DFT results

Task: estimate the r2SCAN+rVV10//rev-vdW-DF2 result for the Si3H8* → SiH3SiH2SiH2* + H* step on Si-terminated CoSi2(111) at an N,N'-diisopropylacetamidinate (iPr-amd) precoverage of 1.3 nm⁻² (1.49 nm² cell, iPr-amd: N,N'-diisopropylacetamidinate) (remark: the same calculation in rev-vdW-DF2 missed its lab check on clean surfaces' barriers).
Answer: reaction barrier measured from the adsorbed reactant 0.37 eV, reverse activation energy relative to the separately adsorbed products 1.74 eV and transition-state energy referenced to the vapor-phase reactant -0.02 eV

Task: estimate the HISS result for the vacancy-B pair (VGe–BGe) in Ge (spin-polarized, total moment 1 μB at charge state 0 and 0 μB at charge state -1) (remark: the spin is unsure; a lower electronic state was found; the pair isn't bound at some charges; such values missed their lab check).
Answer: spectral width of the emission at T = 0 K (e⁻ capture, initial q = 0) 0.10 eV and full width at half maximum of the emission band at 0 K for hole capture at charge -1 0.10 eV

Task: estimate the r2SCAN + T-matrix result for the indium monovacancy (V_In) in InP (in the q = -3 charge state) (remark: not checked against measurements; the defect's scattering is probably a little low; a charged defect's resonance can depend on the cell's size; the change in the bonds probably reaches beyond the atoms calculated; a lower structure may have been missed; this charge state may not be the stable one).
Answer: minimum resonant phonon-scattering frequency, sharp or broad, from the phase shifts δ(ω) 2.9 THz

Q: What does r2SCAN ΔSCF on HSE06 geometries give for an O atom (bonded to 3 Al at 1.71 to 1.88 Å; 5.2 Å into the amorphous Al2O3 from the interface) in a stack of Ga-terminated GaSb(001)/Al2O3 heterostructure (remark: atoms' shifts narrowly missed their lab check; one small model of the interface)?
A: The O 1s CLS vs. mean BE inside a-Al2O3 is -0.63 eV.